First-principles data

Formula  Symmetry  System  Theory  Remark  Result
WCr₅  C2/m, monoclinic  -  DFT (PBEsol)  -  θD from elastic constants 517.0 K
ordered ZrS₁.₅Se₀.₅  C2/m, monoclinic  nanosheet, thickness of 2 layers  PET-OMat-S+D3(BJ) (machine-learned potential)  -  cleavage energy Ecl 0.4 J/m2
KNCO  R3m  (11-20) surface, 10.4 Å film  r2SCAN meta-GGA  -  electron affinity χ 0.9 eV
AgSnMnTe3  P21/m  (100) surface, 15.1 Å film  HISS  doubtful: it includes the strain energy of another functional's geometry  specific surface energy 0.2 J/m2